## BeLa2N2 (I4/mmm)
r2SCAN+rVV10 results
total magnetic moment per atom: 0.03 μB per atom

## RhLiSeS (P3m1)
r2SCANh results
total magnetic moment per atom: 0.00 μB per atom

## NiPt2Ge (I4/mcm)
r2SCAN meta-GGA results
total magnetic moment per atom: 0.00 μB per atom

## TaCaO3 (Cmcm)
r2SCAN+rVV10 results
total magnetic moment per atom: 0.00 μB per atom